DFT results

We ran r2SCAN+rVV10 on PtOCl<sub>3</sub> (No. 13) and found that its V<sub>zz</sub> at the O nucleus is -24.2 ×10²¹ V/m², its EFG asymmetry parameter η at the O site is 0.81, its abs(C<sub>Q</sub>) for O is 15.0 MHz and its max. NQR freq. (O) is 4.09 MHz. When AgBiS<sub>2</sub> (No. 166) is calculated with r²SCAN, the V<sub>zz</sub> at the Ag nucleus is 0.96 ×10²¹ V/m², the EFG asymmetry parameter η at the Ag site is 0.00, the V<sub>zz</sub> at the Bi nucleus is 3.08 ×10²¹ V/m², the EFG asymmetry parameter η at the Bi site is 0.00, the abs(C<sub>Q</sub>) for Bi is 31.4 MHz and the max. NQR freq. (Bi) is 5.24 MHz.